First-principles data

Compound; Symmetry; Functional; Result
BaYbSi4N7; No. 186; r²SCAN; "calculated smallest direct gap 0.42 eV; calculated E_g^SOC 0.48 eV"
Sb2TeSe2; No. 166; r²SCAN+rVV10; "calculated smallest direct gap 0.58 eV; calculated E_g^SOC 0.35 eV"
CuHg2AlTe4; Pmn21; r²SCAN+rVV10; "calculated smallest direct gap 0.52 eV; calculated E_g^SOC 0.33 eV"
Mn3SiO4F2; No. 62; r²SCAN+U; calculated smallest direct gap 3.03 eV
Li2TiGeO5; P4/nmm; r²SCAN; calculated smallest direct gap 4.34 eV
3R-TaS2; -; r²SCAN+rVV10; "calculated smallest direct gap 0.25 eV; calculated E_g^SOC 0.00 eV"
MgCd2O3; No. 36; r²SCAN; calculated smallest direct gap 1.30 eV
AuSb2F12; No. 2; r²SCAN+rVV10; "calculated smallest direct gap 1.63 eV; calculated E_g^SOC 1.46 eV"
Sn(SeO3)2; No. 205; r²SCAN; "calculated smallest direct gap 3.83 eV; calculated E_g^SOC 3.69 eV"
Sr3Ni2O5; Immm; r²SCAN+U; calculated smallest direct gap 0.90 eV
SrH4P2O6; P-1; r²SCAN+rVV10; calculated smallest direct gap 7.28 eV
MgCdZn2S4; No. 121; r²SCAN; calculated smallest direct gap 2.61 eV
RbAu(SeO4)2; No. 12; r²SCAN; "calculated smallest direct gap 1.88 eV; calculated E_g^SOC 1.93 eV"
Ba4BiPO; I4mm; r²SCAN+rVV10; "calculated smallest direct gap 0.84 eV; calculated E_g^SOC 0.47 eV"
Ca2ScMoO6; P21/c; r²SCAN+U; calculated smallest direct gap 1.01 eV
Zn2Sn2SbP3; C2; r²SCAN+rVV10; "calculated smallest direct gap 0.68 eV; calculated E_g^SOC 0.62 eV"